Computed values

At the rev-vdW-DF2 level, MoF(ad) + H(ad) → Mo(ad) + HF(ad) on Mo(111) (remark: this method missed its lab check; the saddle is only one stage's, and another may be higher; DFT didn't follow the whole path) shows a barrier height from the separately adsorbed reactants of 1.97 eV.
According to r²SCAN+rVV10//rev-vdW-DF2, the reaction Ru(chd)* + O* → Ru* + cyclo[CH(O)CH2CH2CHCHCH]* on Ru(0001) (chd: 1,3-cyclohexadiene) (remark: the same calculation in rev-vdW-DF2 missed its lab check) has a barrier height from the separately adsorbed reactants of 2.31 eV.
At the rev-vdW-DF2 level, the conversion of adsorbed CCHCH(O)CH₂CC and adsorbed oxygen into adsorbed CCCH₂CH(O)CC and adsorbed OH on W(110) (remark: this method missed its lab check) shows a barrier height from the separately adsorbed reactants of 1.95 eV.
According to rev-vdW-DF2, Me-amd* + HCOOH* → HMe-amd* + HCOO* on the Rh(111) surface (HMe-amd: N,N'-dimethylacetamidine, Me-amd: N,N'-dimethylacetamidinate) (remark: this method missed its lab check) has a barrier height from the separately adsorbed reactants of 0.29 eV.
According to rev-vdW-DF2, the reaction NbI₂* + H* → NbI* + HI* on Si-terminated NbSi₂(10-12) (remark: this method missed its lab check; the surface itself rearranges; a lower path, on which other bonds change too, may exist) has a barrier height from the separately adsorbed reactants of 2.51 eV.
At the r²SCAN+rVV10//rev-vdW-DF2 level, the reaction Mo(OH)* + H* → Mo* + H2O* on Si-terminated hexagonal MoSi2(10-11) (remark: the same calculation in rev-vdW-DF2 missed its lab check; the saddle is only one stage's, and another may be higher; DFT didn't follow the whole path) shows a barrier height from the separately adsorbed reactants of 1.99 eV.
According to rev-vdW-DF2, the reaction Ta(N(CH3)2)2(NH2)* + H* → Ta(N(CH3)2)(NH2)* + HN(CH3)2* on N-terminated ε-TaN(10-11) (remark: this method missed its lab check; the saddle is only one stage's, and another may be higher; DFT didn't follow the whole path) has a barrier height from the separately adsorbed reactants of 2.37 eV.
At the RPBE//rev-vdW-DF2 level, the reaction NH₃* + I* → NH₂* + HI* on Al-terminated Al₃Ta(110) (remark: a lower minimum lies just before the saddle) shows a barrier height from the separately adsorbed reactants of 1.51 eV.